## ferroelectric lithium tantalate [No. 161], uniaxial strain ε = -0.8% along [0001]
PBEsol results
calculated band gap: 3.82 eV
lab value: unstrained LiTaO3 (R3c): band gap 4.7 eV

## AgMg3 intermetallic [No. 194]
PBEsol results
density: 3.849 g/cm³
mean distance to the nearest neighbour: 2.964 Å
lattice constant a: 6.081 Å
lattice constant c: 4.870 Å
mean distance from the Mg site to its 12 nearest neighbours: 3.026 Å
lab value: a = 4.88, c = 7.79 Å